Computed values

| crystal | case | theory | remark | segregation energy of Be from the film's middle, negative if favorable [eV per Be] |
|---|---|---|---|---|
| a free-standing (-111) film of 6 cation layers cut from monoclinic (P21/c) ZrO2 | bare, doped with 1 Be for Zr and 1 O vacancy per 44 Å² cell, dopants in the outermost cation layer | one-shot HSE06 on r2SCAN+rVV10 orbitals and geometries | the same calculation in r2SCAN+rVV10 missed its lab check | -1.952 |